Calculations on Cu₉S₈ [No. 225] with r²SCAN yield an unscreened Drude plasma energy of 3.23 eV, a lowest-energy plasmon of 19.53 eV, a negative of the ratio of the real to the imaginary part of the permittivity at 633 nm of 0.70, a solar absorptance αs (opaque) of 41 %, a fraction of daylight transmitted by a 10-nm-thick film of 70 % and an average interband ε₂ between 800 and 2500 nm of 15. With r²SCAN, we obtain for Fe₂Ni₃Rh [No. 65] an unscreened Drude plasma energy of 5.47 eV, a lowest principal unscreened plasma frequency of 5.11 eV, a negative of the ratio of the real to the imaginary part of the permittivity at 633 nm of 0.16, a solar absorptance αs (opaque) of 34 %, a fraction of daylight transmitted by a 10-nm-thick film of 13 % and a bandwidth of hyperbolic dispersion of 0.00 eV. With r²SCAN, we obtain for Y₄MgCu₅ [No. 123] an unscreened Drude plasma energy of 4.67 eV, a lowest principal unscreened plasma frequency of 4.20 eV, a lowest-energy plasmon of 12.12 eV, a negative of the ratio of the real to the imaginary part of the permittivity at 633 nm of 0.57, a solar absorptance αs (opaque) of 36 % and a fraction of daylight transmitted by a 10-nm-thick film of 42 %. Calculations on Ca₂Rh₃GaSi₄ [No. 115] with r²SCAN yield an unscreened Drude plasma energy of 4.69 eV, a lowest principal unscreened plasma frequency of 2.89 eV, a lowest-energy plasmon of 17.05 eV, a negative of the ratio of the real to the imaginary part of the permittivity at 633 nm of 0.83, a solar absorptance αs (opaque) of 35 % and a fraction of daylight transmitted by a 10-nm-thick film of 42 %. With r²SCAN, we obtain for Sc₂Ag₃Sn₃ [No. 47] an unscreened Drude plasma energy of 4.07 eV, a lowest principal unscreened plasma frequency of 3.82 eV, a lowest-energy plasmon of 12.72 eV, a negative of the ratio of the real to the imaginary part of the permittivity at 633 nm of 0.27, a solar absorptance αs (opaque) of 37 % and a fraction of daylight transmitted by a 10-nm-thick film of 21 %. With r²SCAN, we obtain for KZn₂Ge₂ [No. 139] an unscreened Drude plasma energy of 4.58 eV, a lowest principal unscreened plasma frequency of 4.04 eV, a lowest-energy plasmon of 12.78 eV, a solar absorptance αs (opaque) of 52 %, a fraction of daylight transmitted by a 10-nm-thick film of 20 % and a bandwidth of hyperbolic dispersion of 0.00 eV. Calculations on SrGa₂Al₆ [No. 123] with r²SCAN yield an unscreened Drude plasma energy of 6.38 eV, a lowest principal unscreened plasma frequency of 3.70 eV, a lowest-energy plasmon of 14.05 eV, a negative of the ratio of the real to the imaginary part of the permittivity at 633 nm of 0.40, a solar absorptance αs (opaque) of 24 % and a fraction of daylight transmitted by a 10-nm-thick film of 8 %. Calculations on Sr3Pd2Au3 [Cmcm] with r²SCAN yield an unscreened Drude plasma energy of 3.07 eV, a lowest principal unscreened plasma frequency of 2.66 eV, a lowest-energy plasmon of 8.44 eV, a negative of the ratio of the real to the imaginary part of the permittivity at 633 nm of 0.21, a solar absorptance αs (opaque) of 49 % and a fraction of daylight transmitted by a 10-nm-thick film of 42 %.